The (010) surface of BaCuCrTe3 (space group P21/m) (4.2 Å film) was studied in PBEsol+SOC, where its largest single-site spin moment (m_max) equals 3.144 Bohr magnetons and its largest single-atom μ_orb (magnitude) equals 0.022 Bohr magnetons.